{"formula": "MnSn2I6", "sg": "#162", "xc": "r²SCAN+U+rVV10", "principal component of the electric field gradient at the manganese site [×10²¹ V/m²]": -0.22, "EFG asymmetry (Mn)": 0.00, "Mn NQCC (absolute value) [MHz]": 1.74, "Mn NQR frequency ν_NQR (highest line) [MHz]": 0.522, "principal component of the electric field gradient at the tin site [×10²¹ V/m²]": 1.10, "EFG asymmetry (Sn)": 0.00}